{"formula": "Na2 Rh1 Sb1 Se4", "sg": "P21/m, monoclinic", "case": "2/2 SL", "xc": "r²SCAN", "remark": "doubtful", "effective mass of electrons [mₑ]": 0.62}
{"formula": "Cu1 In1 S1 Se1", "sg": "P-4, tetragonal", "case": "2/2 SL", "xc": "r²SCAN", "remark": "doubtful: the gap is so narrow that the bands may be inverted", "effective mass of electrons [mₑ]": 0.04}
{"formula": "LiHg2InSe2S2", "sg": "C2", "case": "1 + 1 superlattice", "xc": "GGA-PBEsol", "effective mass of electrons [mₑ]": 0.10}
{"formula": "Ba2ZrTiO6", "sg": "P4/mmm", "case": "1 + 1 superlattice", "xc": "MS-PBEl", "effective mass of electrons [mₑ]": 0.75}
{"formula": "Cs2 Ge1 I6 Sn1", "sg": "R3m, rhombohedral", "case": "2/2 SL", "xc": "GGA-PBEsol", "remark": "doubtful: the gap is so narrow that the bands may be inverted", "effective mass of electrons [mₑ]": 0.09}
{"formula": "Mg1 Sb4 Sn2 Zn1", "sg": "I-4, tetragonal", "case": "1/1 SL", "xc": "r²SCAN", "effective mass of electrons [mₑ]": 0.03}
{"formula": "Al1 As1 Cs1 H1", "sg": "P3m1, trigonal", "xc": "GGA-PBEsol", "effective mass of electrons [mₑ]": 0.18}
{"formula": "InSeH", "sg": "Pm", "xc": "r²SCAN+D3(BJ)", "effective mass of electrons [mₑ]": 0.26}
{"formula": "Ba1 Ga1 Sb1", "sg": "P3m1, trigonal", "xc": "r²SCAN", "remark": "doubtful: the gap is so narrow that the bands may be inverted", "effective mass of electrons [mₑ]": 0.24}
{"formula": "Br2 H2 Se2 Ti1 Zr1", "sg": "R3m, rhombohedral", "case": "1/1 SL", "xc": "TM", "effective mass of electrons [mₑ]": 1.58}
{"formula": "Ag1 Au1 Ba2 F2 O4 Sr2", "sg": "C2/m, monoclinic", "case": "4/4 SL", "xc": "GGA-PBEsol", "effective mass of electrons [mₑ]": 1.18}
{"formula": "O3 Pb1 Zr1", "sg": "Amm2, orthorhombic", "xc": "vdW-DF-C09", "effective mass of electrons [mₑ]": 0.35}
{"formula": "ScNbO4", "sg": "P21212", "xc": "mTASK", "effective mass of electrons [mₑ]": 1.77}
{"formula": "Cd3MgSe4", "sg": "R3m", "xc": "r²SCAN", "effective mass of electrons [mₑ]": 0.13}
{"formula": "Mg1 Se2 Zn1", "sg": "Cmmm, orthorhombic", "case": "1/1 SL", "xc": "TASK", "effective mass of electrons [mₑ]": 0.24}
{"formula": "K2TaNbO6", "sg": "R3m", "case": "1 + 1 superlattice", "xc": "MS0", "effective mass of electrons [mₑ]": 0.74}
{"formula": "Ba3 S1 Te2", "sg": "P-3m1, trigonal", "xc": "GGA-PBEsol", "effective mass of electrons [mₑ]": 0.36}
{"formula": "K1 Nb2 O6 Rb1", "sg": "Amm2, orthorhombic", "case": "2/2 SL", "xc": "HSE", "effective mass of electrons [mₑ]": 0.58}
{"formula": "Cd2 S1 Se1 Te2 Zn2", "sg": "C2, monoclinic", "case": "1/1 SL", "xc": "GGA-PBEsol", "effective mass of electrons [mₑ]": 0.08}
{"formula": "Cs1 Rh1 S2", "sg": "R-3m, rhombohedral", "xc": "WC", "effective mass of electrons [mₑ]": 0.38}
{"formula": "rutile SnO2", "sg": "P42/mnm", "xc": "HSE", "effective mass of electrons [mₑ]": 0.23, "observed": "electron mass 0.3 m_e (density-of-states)"}
{"formula": "wolframite-type MgMoO4", "sg": "P2/c, monoclinic", "xc": "r²SCAN", "effective mass of electrons [mₑ]": 1.82}
{"formula": "Hg2Mg4S2Te3Se", "sg": "Cm", "xc": "GLLB-SC", "effective mass of electrons [mₑ]": 0.13}
{"formula": "Cl1 In1", "sg": "Fm-3m, cubic", "xc": "HSE", "effective mass of electrons [mₑ]": 0.32}